Calculations on gaseous TaF4(NH2) (name: amidotetrafluorotantalum) with ωB97X-D3(BJ) yield a shortest Ta-F distance (center to ligand) of 1.869 Å, a longest Ta-F distance (center to ligand) of 1.885 Å, a Ta-N distance of 1.951 Å, a smallest F-Ta-F angle of 91 degrees, a largest F-Ta-F angle of 174 degrees and a smallest F-Ta-N angle of 87 degrees.